{"compound": "Sr22Nb10O47", "space_group": "P1, No. 1", "method": "r2SCAN with spin–orbit coupling", "valence-band spin splitting [meV]": 0.00, "conduction band spin-splitting energy [meV]": 0.00, "conduction-band spin-splitting constant α [eV Å]": 0.06}
{"compound": "Zr2AlSn3", "space_group": "Amm2", "method": "r2SCAN meta-GGA", "electronic density of states at the Fermi level N(EF) [per eV per atom]": 0.30}
{"compound": "ScRuCuGa", "space_group": "F-43m, No. 216", "method": "r2SCAN meta-GGA", "ε2^inter(3 eV)": 14, "ε2^inter(5 eV)": 8.2}
{"compound": "TaMnCo", "space_group": "Imma, No. 74", "method": "r2SCAN meta-GGA", "magnetic moment [μB/atom]": 1.1}
{"compound": "Ni2IrGe", "space_group": "P4/mmm, No. 123", "method": "r2SCAN meta-GGA", "average spin moment ms per Ni site including the moments it induces [μ_B]": 0.44}
{"compound": "V4MnAl", "space_group": "C2/m, No. 12", "method": "r2SCAN meta-GGA", "magnitude of e²qQ/h at the Al site [MHz]": 1.82, "max. NQR freq. (Al) [MHz]": 0.539}
{"compound": "CoAl4", "space_group": "Cmmm", "method": "r2SCAN meta-GGA", "resistivity × MFP, worst axis [×10⁻¹⁶ Ω m²]": 26.3}
{"compound": "PtZn2In", "space_group": "P63/mmc, No. 194", "method": "r2SCAN meta-GGA", "Vzz(Zn) [×10²¹ V/m²]": -5.17, "ηQ(Zn)": 0.00, "magnitude of e²qQ/h at the Zn site [MHz]": 15.3, "max. NQR freq. (Zn) [MHz]": 4.58, "Vzz(In) [×10²¹ V/m²]": 31.6, "ηQ(In)": 0.00}
{"compound": "SrBiAuSe3", "space_group": "P21/m, No. 11", "method": "r2SCAN+rVV10", "shear modulus [GPa]": 21.2, "Young's modulus (Y) [GPa]": 55.5, "Poisson ratio (ν)": 0.31, "density [g/cm^3]": 7.79, "bulk modulus under hydrostatic loading [GPa]": 47.5, "elastic anisotropy (universal index)": 3.0}
{"compound": "NaLiThS3", "space_group": "P21/m", "method": "r2SCAN meta-GGA", "minimum Li–S interatomic distance [angstrom]": 2.52, "minimum Th–S interatomic distance [angstrom]": 2.66, "minimum Na–S interatomic distance [angstrom]": 2.84}
{"compound": "MoN", "space_group": "P63/mmc", "method": "r2SCAN meta-GGA", "width of the energy range where the principal components of Re ε differ in sign [eV]": 0.00, "average imaginary part of the interband relative permittivity (800–2500 nm)": 44}
{"compound": "CrPd14In", "space_group": "P4/mmm", "method": "r2SCAN meta-GGA", "Cr local moment [μ_B]": 3.35}
{"compound": "Cu5PSe4Cl2", "space_group": "Amm2, No. 38", "method": "r2SCAN meta-GGA", "E(VB) − E(VB−1) [eV]": 0.06}
{"compound": "VZn2Al8", "space_group": "C2/m, No. 12", "method": "r2SCAN meta-GGA", "Vzz(V) [×10²¹ V/m²]": 2.27, "ηQ(V)": 0.26, "magnitude of e²qQ/h at the V site [MHz]": 2.86, "max. NQR freq. (V) [MHz]": 0.608, "Vzz(Zn) [×10²¹ V/m²]": -0.90, "ηQ(Zn)": 0.58}
{"compound": "Sc2CuSe", "space_group": "Cmcm", "method": "r2SCAN meta-GGA", "CIE 1976 lightness": 66, "a* value": 8, "CIELAB b* (+ yellow, − blue)": 6, "C*": 10}
{"compound": "Li2HgZnF6", "space_group": "R3", "method": "r2SCAN meta-GGA", "Vzz(Zn) [×10²¹ V/m²]": 2.03, "ηQ(Zn)": 0.00, "magnitude of e²qQ/h at the Zn site [MHz]": 5.98, "max. NQR freq. (Zn) [MHz]": 1.79}
{"compound": "Ta2Mo", "space_group": "I4/mmm", "method": "r2SCAN meta-GGA", "volume-specific absorption cross-section σ_abs/V of a small sphere in H₂O (400–700 nm) [μm²/μm³]": 11, "volume-specific absorption cross-section σ_abs/V of a small sphere in H₂O (700–1350 nm) [μm²/μm³]": 5.0}
{"compound": "Zr(PO4)F", "space_group": "C2/c, No. 15", "method": "r2SCAN meta-GGA", "B/G": 1.43, "longitudinal sound velocity [km/s]": 5.62, "shear wave velocity [km/s]": 3.38, "average speed of sound [km/s]": 3.74, "ΘD [K]": 463, "minimum phonon thermal conductivity [W/m·K]": 1.2}
{"compound": "Pd8ZnSb2", "space_group": "Immm, No. 71", "method": "r2SCAN meta-GGA", "average Bader volume of Pd [Å3]": 16.7, "average Bader volume of Zn [Å3]": 11.6, "average Bader volume of Sb [Å3]": 16.8}
{"compound": "Hf6In2Al", "space_group": "P-62m, No. 189", "method": "r2SCAN meta-GGA", "ε2^inter(0.5 eV)": 42, "ε2^inter(0.75 eV)": 38, "ε2^inter(1 eV)": 30, "ε2^inter(1.25 eV)": 19, "ε2^inter(1.5 eV)": 18, "ε2^inter(2 eV)": 17}
{"compound": "BaRuZnH6", "space_group": "P312", "method": "r2SCAN shifted to the HSE06 gap", "refractive index at 589 nm (E ⊥ c)": 2.40, "nc(589 nm)": 2.28}
{"compound": "RbSb2O4(PO4)", "space_group": "C2/c, No. 15", "method": "r2SCAN meta-GGA", "bulk elastic modulus [GPa]": 92}
{"compound": "Ti4Ni2O", "space_group": "Fd-3m", "method": "r2SCAN meta-GGA", "elastic tensor component C11 [GPa]": 300, "elastic tensor component C12 [GPa]": 106, "elastic tensor component C44 [GPa]": 101}
{"compound": "In3Ta3O6(BO3)2", "space_group": "P-62m, No. 189", "method": "r2SCAN meta-GGA", "number of electrons in occupied 5s states per In atom": 1.9, "occupied In 5s band centre relative to the VBM [eV]": -1.50, "number of electrons in occupied 5p states per In atom": 0.5, "occupied In 5p band centre relative to the VBM [eV]": -4.13, "number of electrons in occupied 5d states per Ta atom": 2.3, "occupied Ta 5d band centre relative to the VBM [eV]": -5.37}